First-principles data

Sm3DyN4 [Pm-3m]
functional: DFT (r2SCAN)
ΔE(VB1–VB2): 0.00 eV

Ba6Cu3N5 [P4_2mc, no. 105]
functional: DFT (r2SCAN)
ΔE(VB1–VB2): 0.20 eV

Li2HfTiIr2Ge2 [P-4m2, no. 115]
functional: DFT (r2SCAN)
ΔE(VB1–VB2): 0.05 eV

KGaH2 [Pnma]
functional: DFT (r2SCAN)
ΔE(VB1–VB2): 0.00 eV

Cs3NaNp2O9 [P-3m1, no. 164]
functional: DFT (r2SCAN)
ΔE(VB1–VB2): 0.00 eV

RbPbAuS2 [Cmme, no. 67]
functional: r²SCAN+rVV10
ΔE(VB1–VB2): 0.74 eV

BaAg2SnSe2S2 [C2, no. 5]
functional: r²SCAN+rVV10
ΔE(VB1–VB2): 1.79 eV

C7H14ClNS2Sn [P-1, no. 2]
functional: r²SCAN+rVV10
ΔE(VB1–VB2): 0.01 eV

C16H20F12O4 [P-1, no. 2]
functional: r²SCAN+rVV10
ΔE(VB1–VB2): 0.01 eV

Na2BeH4 [Pnma]
functional: DFT (r2SCAN)
ΔE(VB1–VB2): 0.00 eV

Cs3(B12H12)Cl [R-3m]
functional: DFT (r2SCAN)
ΔE(VB1–VB2): 0.00 eV

RbKCdSn [Amm2, no. 38]
functional: DFT (r2SCAN)
ΔE(VB1–VB2): 0.50 eV

Ru3Al2Si3 [P-1]
functional: DFT (r2SCAN)
ΔE(VB1–VB2): 0.87 eV

PbHg2S2I2 [P4/mbm, no. 127]
functional: r²SCAN+rVV10
ΔE(VB1–VB2): 0.00 eV

C10H16Cl2N4O3 [P-1, no. 2]
functional: r²SCAN+rVV10
ΔE(VB1–VB2): 0.14 eV

CaAsP [C2, no. 5]
functional: DFT (r2SCAN)
ΔE(VB1–VB2): 0.99 eV

Na2Li2TiSe4 [I-42m, no. 121]
functional: r²SCAN+rVV10
ΔE(VB1–VB2): 0.00 eV

Rb2SnCl4F2 [C2/m]
functional: r²SCAN+rVV10
ΔE(VB1–VB2): 0.04 eV

RbNaTl2I4 [P2/m, no. 10]
functional: r²SCAN+rVV10
ΔE(VB1–VB2): 0.43 eV

ZnCoRhO4 [Imma, no. 74]
functional: r²SCAN+U
ΔE(VB1–VB2): 0.17 eV

NaIn(TeO3)2 [Pbca, no. 61]
functional: DFT (r2SCAN)
ΔE(VB1–VB2): 0.00 eV

CsAg2InCl6 [R3, no. 146]
functional: r²SCAN+rVV10
ΔE(VB1–VB2): 0.00 eV

K2SmTbO4 [P2/m, no. 10]
functional: DFT (r2SCAN)
ΔE(VB1–VB2): 0.00 eV

AlRhSe3 [Pnma]
functional: DFT (r2SCAN)
ΔE(VB1–VB2): 0.00 eV